Calculations on CuCoV2O7 (P1) with r2SCAN+U yield a C11 of 181 GPa, a C12 of 91.1 GPa, a C13 of 88.1 GPa, a C22 of 160 GPa, a C23 of 67.4 GPa and a C33 of 164 GPa.
Calculations on Na2In2GeS6 (Cc) with r2SCAN+rVV10 yield a C44 of 8.8 GPa, a C55 of 15.1 GPa, a C66 of 15.1 GPa, a C15 of -2.4 GPa, a C25 of -1.3 GPa and a C35 of -3.7 GPa.
Calculations on C22H10Br2F4 (P-1) with r2SCAN+rVV10 yield a C45 of 1.1 GPa, a C46 of 1.0 GPa and a C56 of 0.3 GPa.
Calculations on Pd6CuSn (P4/mmm) with r2SCAN yield a C11 of 202 GPa, a C12 of 145 GPa, a C13 of 165 GPa, a C33 of 190 GPa, a C44 of 75.7 GPa and a C66 of 47.1 GPa.
With r2SCAN, we obtain for GaHfSbO6 (P4_2nm) a C11 of 280 GPa, a C12 of 179 GPa, a C13 of 151 GPa, a C33 of 443 GPa, a C44 of 106 GPa and a C66 of 204 GPa.
With r2SCAN, we obtain for CaLa12In3 (P4/mmm) a C11 of 43.1 GPa, a C12 of 19.8 GPa, a C13 of 23.4 GPa, a C33 of 47.6 GPa, a C44 of 21.2 GPa and a C66 of 23.1 GPa.
Calculations on LiAlI4 (I-4) with r2SCAN+rVV10 yield a C11 of 14.7 GPa, a C12 of 4.4 GPa, a C13 of 9.4 GPa, a C33 of 16.4 GPa, a C44 of 9.0 GPa and a C66 of 5.1 GPa.
With r2SCAN, we obtain for DyNiGa4 (Cmcm) a C11 of 176 GPa, a C12 of 51.9 GPa, a C13 of 82.5 GPa, a C22 of 185 GPa, a C23 of 58.6 GPa and a C33 of 152 GPa.
Calculations on Nb6Mo (C2/m) with r2SCAN yield a C11 of 253 GPa, a C12 of 147 GPa, a C13 of 152 GPa, a C22 of 272 GPa, a C23 of 140 GPa and a C33 of 261 GPa.
With r2SCAN+rVV10, we obtain for La4Te2SeS (P2/m) a C11 of 111 GPa, a C12 of 40.3 GPa, a C13 of 53.7 GPa, a C22 of 111 GPa, a C23 of 54.6 GPa and a C33 of 98.2 GPa.
With r2SCAN+rVV10, we obtain for AgBi (P2_1/m) a C46 of -0.6 GPa.
With r2SCAN, we obtain for Ba(OCN)I (Pnma) a C44 of 14.6 GPa, a C55 of 13.4 GPa and a C66 of 15.0 GPa.
With r2SCAN+rVV10, we obtain for La4IrSe2S (P2/m) a C11 of 99.8 GPa, a C12 of 49.1 GPa, a C13 of 49.2 GPa, a C22 of 130 GPa, a C23 of 58.7 GPa and a C33 of 109 GPa.
Calculations on CaAg2ZnF8 (P-1) with r2SCAN yield a C44 of 18.1 GPa, a C55 of 21.4 GPa, a C66 of 59.8 GPa, a C14 of 5.7 GPa, a C15 of -14.0 GPa and a C16 of -6.5 GPa.
With r2SCAN, we obtain for WPt (Pmma) a C11 of 635 GPa, a C12 of 172 GPa, a C13 of 199 GPa, a C22 of 591 GPa, a C23 of 198 GPa and a C33 of 534 GPa.
Calculations on L21 Pd2HfAl with r2SCAN yield a C11 of 194 GPa, a C12 of 157 GPa and a C44 of 25.8 GPa.